Computed values

an intermediate in the gas-phase formation of VCl3I and AlClI2 from VCl4 and AlI3 via ligand exchange (doublet, with both the old and the new bonds, off the path) was studied in ωB97X-D3(BJ), where its Al-Cl distance (bond that the reaction forms) equals 2.28 Å and its Al-Cl Mayer bond order (bond that the reaction forms) equals 0.65.